Simulation summary

| compound | space group | system | measured | theory | remark | result |
|---|---|---|---|---|---|---|
| monoclinic Pt3Pd9Hf2Sc2 | Cm | - | - | DFT (r2SCAN) | - | formation energy per atom -0.98 eV per atom |
| rhombohedral AlScY2O6 | R-3 | - | - | DFT (PBEsol) | - | C13 60.50 GPa; C33 243.4 GPa; C44 61.14 GPa; polycrystalline Poisson's ratio ν (Hill average) 0.281; speed of sound (longitudinal, polycrystalline) 7.161 km/s; isotropic aggregate VS 3.955 km/s |
| orthorhombic Ge13C | Imm2 | - | - | DFT (r2SCAN) | - | formation energy per atom 0.16 eV per atom |
| Na3Ca3Sb2Bi | P-62m | on the lattice of Na3Sr3Sb2Bi | - | hybrid DFT (HSE06) | - | calculated lowest direct bandgap 0.874 eV |
| LaMnGe | Pmmn | spins parallel | - | HISS | - | net magnetization 1.30 μ_B/atom |
| rhombohedral TaS2 | R-3m | - | TaS2 (phase not stated): formation enthalpy -84.6 kcal/mol, or -1.22 eV/atom (298 K) | optB88-vdW | - | formation energy per atom -1.32 eV per atom |
| rhombohedral Mg3Be2Se2Te3 | R3m | under biaxial strain of +2% in the (0001) plane | - | r2SCAN+rVV10 | - | me* 0.26 m₀ |
| rhombohedral Nb4Cr3N7 | R-3m | under an applied pressure of 6 GPa | - | DFT (r2SCAN) | doubtful: two programs disagree under PBEsol | net magnetization 0.59 μ_B/atom |
| monoclinic Sn2Cd3Se2Te3 | C2/m | - | - | DFT (LDA) | - | volume 26.3 A^3/atom |
| BaSr2MgTe4 | P2/m | - | - | B1WC | - | calculated band gap 2.22 eV |
| Hf2FeAl | P4/mmm | - | - | DFT (LDA) | - | formation energy per atom -0.33 eV per atom |
| hexagonal In3PtPd2Zr3 | P-62m | - | - | MACE-MPA-0 (machine-learned potential) | - | volume 19.9 A^3/atom |
| cubic double perovskite NbAlSr2O6 | - | - | - | DFT (PBEsol) | doubtful | harmonic mean of the directional hole effective masses 1.135 m₀ |
| Ta3Sn | Pm-3n | +3% uniaxial strain along [111] | - | hybrid DFT (HSE06) | - | electronic DOS in a window of about ±0.2 eV centered on the Fermi energy 0.719 states/eV per atom |
| monoclinic Ag4V | C2/m | - | - | DFT (r2SCAN) | - | formation energy per atom 0.18 eV per atom |
| orthorhombic Mo6NbTa5 | Immm | under biaxial strain of -1.5% in the (100) plane | - | DFT (LDA) | - | electronic DOS in a window of about ±0.4 eV centered on the Fermi energy 0.702 states/eV per atom |
| tetragonal CaC2 | I4/mmm | under an applied pressure of 8 GPa | - | GW (G0W0@PBE) | - | calculated lowest direct bandgap 3.685 eV |
| cubic AuNi3O | Pm-3m | - | - | WC | - | volume 11.1 A^3/atom |
| RuO2 | P42/mnm | +1% biaxial strain in the (110) plane | unstrained RuO2 (rutile, P42/mnm): band gap 0 eV (metallic, no gap) | hybrid DFT (HSE06) | - | calculated band gap 0.00 eV |
| monoclinic BiLaO3 | C2/m | - | - | WC | - | volume 18.0 A^3/atom |
| NbSeBr2 | C2 | - | - | rev-vdW-DF2 | - | volume 27.2 A^3/atom |
| monoclinic Al2WTi2 | C2/m | - | - | DFT (PBEsol) | - | Debye temperature from elastic wave velocities 424.9 K |
| trigonal Be3HgS3Te | P3m1 | - | - | hybrid DFT (HSE06) | - | calculated band gap 1.33 eV |
| triclinic C10H8Cl2CuI2N2 | P-1 | uniaxial strain ∥ [100]: +1.5% | - | optB88-vdW | - | harmonic mean of the directional hole effective masses 2.179 m₀; maximum local spin moment 0.474 Bohr magnetons |